DFT results

Formula; System; Method; Remark; Result
slab model of the orthorhombic Pca21 HfO2 (110) surface (free-standing, 8 cation layers); c as the polar axis, 3 surface oxygen exchanged one-for-one for NH on each side per 36 Å² cell; HSE06 on r2SCAN+rVV10 geometries; "not checked against measurements; sensitive to the arrangement of H"; "magnitude of the vacuum potential step across the slab 0.00 eV; ionization energy shift with respect to the bare film (referenced to the bulk band edge, average of both faces) -0.05 eV"
a free-standing (112) film of 8 cation layers cut from tetragonal (P42/nmc) ZrO2; indexed on a 3.6 × 3.6 × 5.2 Å cell, with 3 HF taken up on each face per 37 Å² cell; PBEsol on r2SCAN+rVV10 geometries; "not checked against measurements; it may have no barrier to the lower form; sensitive to the arrangement of H; only metastable"; magnitude of the vacuum potential step across the slab 0.01 eV